Within HSE06, YNiAu (P21/c) (remark: doubtful: it includes the strain energy of another functional's geometry) is found to have an E_form of -0.60 eV per atom.
Cd6S2Se3Te (Cm) was studied in GW (G0W0 from r2SCAN), where its calculated largest energy gap near the Fermi level equals 1.106 eV and its calculated ε(lowest unoccupied) − ε(highest occupied) equals 1.106 eV.
TiCu2Al (Fm-3m, cubic) was studied in WC, where its density of states within about 0.4 eV of the Fermi energy equals 0.469 states/eV per atom.
Within HSE06, a (110) slab of Y3Cu2Zn4 (C2/m, monoclinic) (7.9 Å film) (remark: doubtful: it includes the strain energy of another functional's geometry) is found to have a surface energy per unit area of 1.21 J/m².
Within vdW-DF2, the (010) surface of In4AlAs3Sb2 (Cm) (8.7 Å film) is found to have a calculated band-gap energy of 0.77 eV.
Ta5W4 (I4/mmm, tetragonal) was studied in HSE06 (remark: doubtful: it includes the strain energy of another functional's geometry), where its E_form equals -0.09 eV per atom.
Ti2TaAl3 (Cmmm, orthorhombic) was studied in PET-OMAD-S (machine-learned potential) (remark: without LO-TO splitting), where its maximum zone-center phonon frequency (no LO-TO splitting) equals 312 cm-1.
Within PET-OMat-S (machine-learned potential), Sr substituting for Yb in Yb4As3 (I-43d) (1 in 16) is found to have a substitution energy E_sub of 0.62 eV.
Sb substituting for Mo (site 3 of 4) in TaMo4Se10 (P1) (1 in 8) was studied in PBEsol, where its density of states within about 0.4 eV of the Fermi energy equals 0.290 states/eV per atom.
Within PBEsol, beta-zirconium monosilicide (Cmcm, orthorhombic) is found to have a density of states within about 0.4 eV of the Fermi energy of 0.335 states/eV per atom.
A neutral vacancy on the molybdenum sublattice (VMo) in ordered W0.75Mo0.25C (P-6m2, hexagonal) (32-atom cell) was studied in HSE06, where its density of states within about 0.4 eV of the Fermi energy equals 0.150 states/eV per atom.
Within r2SCAN+rVV10, a neutral Cd vacancy (site 2 of 2) in Cd2ZnS3 (Pmn21) (24-atom cell) (remark: doubtful: the moment doesn't fit the electron count, so bands are partly filled on this k-mesh) is found to have a total magnetic moment per cell of 1.556 μ_B and a largest single-site spin moment (m_max) of 0.273 μ_B.